Simulation summary

Calculations on Si: the Si(001) surface with 1 Ge, 4 O and 1 H added, and 1 Si removed, structure bca1a9 with PBEsol yield an E_rel (start = 0) of -5.03 eV.